Simulation summary

monoclinic HfO2 [P2_1/c], Y–Ta complex (Y_Hf–Ta_Hf), charge -1, spin 1/2, about C1 symmetry, nucleus: Hf with 7 O at 2.01 to 2.28 Å, 3.4 Å from the atom with the most spin / DD-PBE0 on HSE06 geometries (remark: hardly checked against measurements for such a metal; the isotropic part lacks core polarization) / isotropic ¹⁷⁷Hf hyperfine coupling a 4.54 MHz / axial ¹⁷⁷Hf hyperfine coupling b (A∥ = a + 2b) 0.59 MHz